Within DFT (LDA), Al-doped rutile TiO2 with 2 Al replacing Ti and 1 O vacancy per 16 formula units (one quasi-random cell, stress-free) (remark: not checked against measurements) is found to have an energy relative to 0.875 rutile TiO2 + 0.063 corundum Al2O3 of 108.6 meV per formula unit.